First-principles data

r2SCAN gives a monoclinic CaZn31O16Se16(210) slab (space group C2) a surface energy γ of 0.55 J/m2.